According to transition-state theory on optB88-vdW//r2SCAN+rVV10, the reaction O-H* + BuCHCH2 → O-(BuCHCH2·H)* (BuCHCH2 = 1-hexene) on amorphous HfO₂ with 6.7×10¹⁴ OH/cm² (lateral cell area 1.19 nm², under 10 Pa of gas) (remark: r2SCAN+rVV10 missed its lab check on sticking probabilities; includes a surface proton's move; one patch of a glass that a learned potential made; the product can fall back, so it assumes a further step that takes 1 s) has a base-10 logarithm of the per-site net rate in s⁻¹ at 150 °C, assuming no competing reactions of -11.3, a base-10 logarithm of the per-site net rate in s⁻¹ at 250 °C, assuming no competing reactions of -10.1, a base-10 logarithm of the per-site net rate in s⁻¹ at 350 °C, assuming no competing reactions of -10.8 and a base-10 logarithm of the per-site net rate in s⁻¹ at 450 °C, assuming no competing reactions of -11.4.

According to transition-state theory on rev-vdW-DF2//r2SCAN+rVV10, the reaction Mo(MeCp)(CO)2(NO) → Mo(MeCp)(CO)(NO)* + CO* (Mo(MeCp)(CO)2(NO) = dicarbonyl(methylcyclopentadienyl)(nitrosyl)molybdenum) on bare W(110) surface (lateral cell area 1.13 nm², under 10 Pa of gas) (remark: this method missed its lab check on sticking probabilities; the adsorbed molecule has a nearly broken bond; the product can fall back, so it assumes a further step that takes 1 s; with estimated vibrations) has a base-10 logarithm of the per-site net rate in s⁻¹ at 150 °C, assuming no competing reactions of -1.2, a base-10 logarithm of the per-site net rate in s⁻¹ at 250 °C, assuming no competing reactions of -1.0, a base-10 logarithm of the per-site net rate in s⁻¹ at 350 °C, assuming no competing reactions of -0.9 and a base-10 logarithm of the per-site net rate in s⁻¹ at 450 °C, assuming no competing reactions of -0.9.